DFT results

Task: estimate the r2SCAN+rVV10 result for TlCaTeI (R3m).
Answer: density of states effective mass for electrons 3.8 mₑ, effective density of states for electrons at T = 300 K 1.9e+20 per cm³, splitting between the lowest and second-lowest conduction bands 0.40 eV, mh 0.53 mₑ, valence band DOS mass 0.55 mₑ and Nv at 300 K 1e+19 per cm³

Q: What does r2SCAN+U give for NiVO4 (Imma)?
A: The density of states effective mass for electrons is 7.5 mₑ, the effective density of states for electrons at T = 300 K is 5.2e+20 per cm³, the splitting between the lowest CB and the next like-spin CB is 0.13 eV, the mh is 1.8 mₑ, the valence band DOS mass is 2.3 mₑ and the Nv at 300 K is 8.5e+19 per cm³.